Computed values

[DFT (r2SCAN)] Si, Ge at a substitutional site adjacent to Pt at a substitutional site (Ge_Si–Pt_Si), μ_tot(q = +2) = 0 μB, μ_tot(q = +1) = 1 μB (remark: the pair isn't bound at some charges; one charge would lose its carrier to a band; such barriers missed their lab check, and real ones can be far lower): classical activation energy for hole capture at charge +1, from the CC diagram = 0.03 eV
[DFT (r2SCAN)] α-Al₂O₃, Cu at an interstitial site (Cuᵢ), μ_tot(q = +1) = 0 μB, μ_tot(q = 0) = 1 μB (remark: one charge is never the lowest (negative U); from an extrapolated curve; such barriers missed their lab check, and real ones can be far lower): height of the crossing point above the initial-state minimum in the configuration coordinate diagram, electron capture at q = +1 = 0.31 eV, Marcus electron-capture barrier, q = +1 = 0.31 eV